First-principles data

| crystal | space group | system | functional | calculated VBM–CBM gap [eV] | experimental value |
|---|---|---|---|---|---|
| CdI2 | P-3m1 | sheet, 4 layers | HSE06+D3 | 3.33 | bulk CdI2 (hexagonal): band gap 3.47 eV |